r²SCAN predicts that InRbSiO₄ (space group P31c) has an occupation n_4p per Rb atom of 6.0, a Rb 4p-band center vs. VBM (occupied states) of -8.53 eV, an occupation n_5s per In atom of 0.5, an In 5s-band center vs. VBM (occupied states) of -5.27 eV, an occupation n_5p per In atom of 0.8 and an In 5p-band center vs. VBM (occupied states) of -3.12 eV.

r²SCAN+U+rVV10 shifted to the HSE06 gap gives MoCuKCl₆ (space group C2/c) a refractive index at 589 nm for light polarized along b of 1.72, a 589 nm refractive index for polarization 13° off the c-axis of 1.83 and a n(589 nm) at 16° from the a axis of 2.29.

r²SCAN+rVV10 predicts that C₈H₈S₄ (space group P2₁/c) has an occupation n_2p per C atom of 3.1, an occupation n_1s per H atom of 0.7, a H 1s-band center vs. VBM (occupied states) of -5.26 eV, an occupation n_3p per S atom of 4.0 and a S 3p-band center vs. VBM (occupied states) of -3.79 eV.

r²SCAN gives Ba₂ReO₆H (space group Cm) an average atomic basin volume of barium from Bader analysis of 23.2 Å³, an average atomic basin volume of rhenium from Bader analysis of 8.7 Å³, an average atomic basin volume of oxygen from Bader analysis of 14.7 Å³ and an average atomic basin volume of hydrogen from Bader analysis of 2.6 Å³.